Calculated properties

At the HSE06 (relaxed in HSE06) level, H_i in a-In-Mg-O (In:Mg = 5:1) (145-atom sample no. 6, Fermi level at the conduction band minimum, against ½H2) (remark: a learned potential made the glass; not checked against measurements; the trap may ionise in a larger cell; includes a lasting rearrangement of the glass) shows a formation energy at the most stable site (charge -1, as a hydroxyl beside two trapped electrons) of 0.34 eV.
According to HSE06 (relaxed in HSE06), interstitial H in amorphous In-Ga-Sn oxide (In:Ga:Sn = 4:1:1) (155-atom sample no. 4, Fermi level at the conduction band minimum, against ½H2) (remark: a learned potential made the glass; not checked against measurements) has a formation energy at the most stable site (charge +1) of -1.60 eV and a formation energy at the most stable site (charge -1, counting only the hydride at -1) of 0.93 eV.
At the HSE06 (relaxed in HSE06) level, interstitial H in amorphous Ga-Zn oxide (Ga:Zn = 1:1) (162-atom sample no. 4, Fermi level at the conduction band minimum, against ½H2) (remark: a learned potential made the glass; not checked against measurements; includes a lasting rearrangement of the glass) shows a formation energy at the most stable site (charge -1, as a hydroxyl beside two trapped electrons) of 0.11 eV.
According to DD-PBE0, hydrogen interstitial defect in amorphous In-Ga-Zn oxide of metal composition In:Ga:Zn = 2:2:1 (168-atom sample no. 4, Fermi level at the conduction band minimum, against ½H2) (remark: a learned potential made the glass; not checked against measurements) has a formation energy at the most stable site (charge +1) of -0.46 eV and a formation energy at the most stable site (charge -1, counting only the hydride at -1) of -0.03 eV.
At the HISS level, interstitial H in amorphous In-Ga-Zn oxide (In:Ga:Zn = 5:1:6) (162-atom sample no. 6, Fermi level at the conduction band minimum, against ½H2) (remark: a learned potential made the glass; not checked against measurements) shows a formation energy at the most stable site (charge +1) of -0.75 eV.
At the hybrid DFT (HSE06) level, an extra H atom placed interstitially in amorphous In-Ga-Sn-Zn oxide with In:Ga:Sn:Zn = 2:1:1:2 (145-atom sample no. 3, Fermi level at the conduction band minimum, against ½H2) (remark: a learned potential made the glass; not checked against measurements; includes a lasting rearrangement of the glass) shows a formation energy at the most stable site (charge -1, as a hydroxyl beside two trapped electrons) of -0.28 eV.
According to HSE06 (relaxed in HSE06), interstitial H in amorphous In2O3 (180-atom sample no. 7, Fermi level at the conduction band minimum, against ½H2) (remark: a learned potential made the glass; not checked against measurements) has a formation energy at the most stable site (charge +1) of -1.51 eV.